First-principles data

r²SCAN+rVV10 run on ordered CdS0.5Se0.25Te0.25 in I-4m2, at a pressure of 1.5 GPa finished: electronic density of states near the Fermi level (within about 0.2 eV) = 0.115 states/eV per atom
optB86b-vdW run on Ni8CrV in P4/m finished: electronic density of states near the Fermi level (within about 0.2 eV) = 1.333 states/eV per atom
HSE03 run on Hf3Si2 in P4/mbm, (110)-plane biaxial strain: -1% finished: electronic density of states near the Fermi level (within about 0.2 eV) = 0.557 states/eV per atom, strain energy per atom = 3.376 meV atom⁻¹, mean biaxial stress (tension positive) = -3.013 GPa
PBEsol+SOC run on In3Cu3Pd2 in P-62m finished: electronic density of states near the Fermi level (within about 0.2 eV) = 0.222 states/eV per atom
PBEsol run on Al2Cu3Ag2 in C2/m, -2% uniaxial strain parallel to [001] finished: electronic density of states near the Fermi level (within about 0.2 eV) = 0.264 states/eV per atom, strain energy per atom = 0.623 meV atom⁻¹, tension-positive uniaxial stress = -0.454 GPa
r2SCAN run on ZnNiRuZr in F-43m finished: electronic density of states near the Fermi level (within about 0.2 eV) = 0.261 states/eV per atom, mean magnitude of the group velocity on the Fermi surface = 3.960 10⁵ m/s, polarization-averaged intraband plasma energy = 2.467 eV, directionally averaged resistivity–mean free path product = 37.38 10⁻¹⁶ Ω m²
vdW-DF3-opt2 run on Cu2Nb2Sr in I4/mmm, fixed SrNb2Ir2 cell finished: electronic density of states near the Fermi level (within about 0.2 eV) = 1.637 states/eV per atom
HSE12s run on MoNb2Ta in Immm, fixed HfNb2Mo cell finished: electronic density of states near the Fermi level (within about 0.2 eV) = 0.866 states/eV per atom, mean magnitude of the group velocity on the Fermi surface = 4.924 10⁵ m/s
HSE12s run on Pt6YB2 in P6/mmm, fixed CaPt6B2 cell finished: electronic density of states near the Fermi level (within about 0.2 eV) = 0.228 states/eV per atom
PBEsol run on Al2LaSi2 in P-3m1, fixed MgAl2Si2 cell finished: electronic density of states near the Fermi level (within about 0.2 eV) = 0.350 states/eV per atom
LDA run on GaIrRuMg in F-43m finished: electronic density of states near the Fermi level (within about 0.2 eV) = 0.828 states/eV per atom, mean magnitude of the group velocity on the Fermi surface = 5.094 10⁵ m/s
HSE06 run on Y2SiSe in R-3m, fixed Sc2SiSe cell finished: electronic density of states near the Fermi level (within about 0.2 eV) = 0.205 states/eV per atom, mean magnitude of the group velocity on the Fermi surface = 5.934 10⁵ m/s
optB86b-vdW run on Y2GaC in R-3m finished: electronic density of states near the Fermi level (within about 0.2 eV) = 0.863 states/eV per atom, mean magnitude of the group velocity on the Fermi surface = 2.985 10⁵ m/s
HSE06 run on Ta2ZrVGe2 in I4mm finished: electronic density of states near the Fermi level (within about 0.2 eV) = 0.312 states/eV per atom
HSE12 run on MnIn in P6/mmm, +2% uniaxial strain along [11-20] finished: electronic density of states near the Fermi level (within about 0.2 eV) = 0.352 states/eV per atom, near-E_F spin polarization = -13.37 %, largest local magnetic moment (spin contribution) = 4.433 μB, strain energy per atom = 1.239 meV atom⁻¹, tension-positive uniaxial stress = 1.196 GPa
WC run on Zr2SiP3 in P-4m2 finished: electronic density of states near the Fermi level (within about 0.2 eV) = 0.264 states/eV per atom
PBEsol run on SnZnPb2Se4 in P2/m finished: electronic density of states near the Fermi level (within about 0.2 eV) = 0.106 states/eV per atom, Hill-averaged shear modulus G_H = 23.24 GPa, E_Hill = 61.49 GPa, polycrystalline Poisson's ratio ν (Hill average) = 0.323, v_L (polycrystal) = 3.436 km s⁻¹, aggregate shear-wave velocity V_S = 1.757 km s⁻¹
MN12-L run on LaAg2Ca in Fm-3m finished: electronic density of states near the Fermi level (within about 0.2 eV) = 0.747 states/eV per atom, mean magnitude of the group velocity on the Fermi surface = 4.372 10⁵ m/s
vdW-DF-C09 run on NbNi2 in Cmcm finished: electronic density of states near the Fermi level (within about 0.2 eV) = 0.688 states/eV per atom
r2SCAN run on W5AlTa4 in P4/mmm finished: electronic density of states near the Fermi level (within about 0.2 eV) = 0.672 states/eV per atom
PBEsol run on Al3Rh in Pm-3n finished: electronic density of states near the Fermi level (within about 0.2 eV) = 0.170 states/eV per atom, Hill-averaged shear modulus G_H = 94.04 GPa, E_Hill = 232.1 GPa, energy difference ΔE with respect to the P63/mmc phase = 45.80 meV atom⁻¹, polycrystalline Poisson's ratio ν (Hill average) = 0.234, v_L (polycrystal) = 7.157 km s⁻¹
HSE12s run on GeNb3C3Sn in Pmm2, (001)-plane biaxial strain: +1% finished: electronic density of states near the Fermi level (within about 0.2 eV) = 0.385 states/eV per atom
HISS run on bcc Li, -1.2% uniaxial strain parallel to [001] finished: electronic density of states near the Fermi level (within about 0.2 eV) = 0.395 states/eV per atom, mean magnitude of the group velocity on the Fermi surface = 10.37 10⁵ m/s, strain energy per atom = -0.146 meV atom⁻¹, tension-positive uniaxial stress = 0.061 GPa
HSEsol run on SnNiPdZr in F-43m finished: electronic density of states near the Fermi level (within about 0.2 eV) = 0.323 states/eV per atom, mean magnitude of the group velocity on the Fermi surface = 5.919 10⁵ m/s